DFT results

Formula	Symmetry	Method	Result
Ca₂Y₄Pt₅Au	I4/mmm, tetragonal	GGA-PBEsol	average DOS within approximately ±0.4 eV of the Fermi level 0.513 states/eV per atom; enthalpy of mixing ΔH_mix from the P4/mmm end members CaY₂Au₃ and CaY₂Pt₃ 8.686 meV per atom
CrB-type YCo	-	GGA-PBEsol	average DOS within approximately ±0.4 eV of the Fermi level 0.703 states/eV per atom; spin polarization ratio near the Fermi energy 1.88 %; highest zone-center phonon frequency of the computed cell 321.6 cm^-1; max. atomic spin moment m_s 0.755 Bohr magnetons
SrPdMnSiGe	C2, monoclinic	HSE	average DOS within approximately ±0.4 eV of the Fermi level 0.343 states/eV per atom; spin polarization ratio near the Fermi energy 15.17 %; max. atomic spin moment m_s 4.227 Bohr magnetons
MgY₃O	Pm3̄m, cubic	r²SCAN	average DOS within approximately ±0.4 eV of the Fermi level 0.592 states/eV per atom; isotropic shear modulus μ (Hill approximation) 52.28 GPa; Young's modulus E in the Hill approximation 126.7 GPa; highest zone-center phonon frequency of the computed cell 354.0 cm^-1; Poisson's ratio (Voigt–Reuss–Hill average) 0.212; polycrystalline longitudinal sound velocity 5.633 km s⁻¹